FePt2Au in P4/mmm, (110) surface, 7.8 Å film by r2SCAN → electron work function 5.1 eV
(110) SrMgLaIn surface in P4mm, d_slab = 11.1 Å by r2SCAN+SOC → electron work function 3.1 eV
LaIn3Bi2 in C2/c, (001) surface, 9.2 Å film by HSE06 → electron work function 3.8 eV
(110) Ta3MoSi2 surface in Fmm2, d_slab = 6.5 Å by HSE12s+SOC → electron work function 4.1 eV
(110) CoCu3Al4 surface in P4/mmm, d_slab = 10.3 Å by HSE06 (remark: doubtful) → electron work function 4.6 eV
(110) Ti3RhZn2 surface in P4mm, d_slab = 6.6 Å by r2SCAN+D3(BJ) → electron work function 4.6 eV
W2Mo3 in I4/mmm, (110) surface, 6.7 Å film by HSE06 → electron work function 4.8 eV
(0001) Ir2Rh surface in P-3m1, d_slab = 6.6 Å by HSEsol → electron work function 5.4 eV
FeCoNi, (001)-cut slab, about 11 Å thick, orientation given in the ordered crystal's axes, with copper in place of the outermost iron by HISS (remark: doubtful: the cells may be in different spin or electronic states, so their differences needn't come from the stated change) → electron work function 4.1 eV
(10-10) Sc4Pd2AgIn surface in R-3m, d_slab = 4.1 Å by HSE06 → electron work function 3.2 eV
(110) TaW2Mo4 surface in I4mm, d_slab = 11.1 Å by HSE06 → electron work function 4.6 eV
(10-10) AuCrTe2 surface in R-3m, d_slab = 4.6 Å by HSE06 → electron work function 4.9 eV
(10-10) ScZnIn surface in P-62m, d_slab = 6.6 Å by r2SCAN → electron work function 3.9 eV
(100) YCu4Zn2 surface in I4/mmm, d_slab = 6.4 Å by r2SCAN+SOC → electron work function 4.2 eV
(11-20) Ge2Si7C surface in R3m, d_slab = 7.5 Å by PBEsol → electron work function 4.5 eV
(100) FeCo5Ni2 surface in I4/mmm, d_slab = 3.5 Å by PBEsol → electron work function 4.7 eV